DFT results

monoclinic NiWO4 (magnetic moments reversed on every other (100) plane) was studied in BLYP (remark: doubtful: it includes the strain energy of another functional's geometry), where its energy relative to the ferromagnetic start equals -29.81 meV per Ni atom.
Within vdW-DF-cx, hexagonal close-packed Ni (magnetic moments reversed on every other (0001) plane) (remark: doubtful: it includes the strain energy of another functional's geometry) is found to have an energy relative to the ferromagnetic start of 52.44 meV per Ni atom.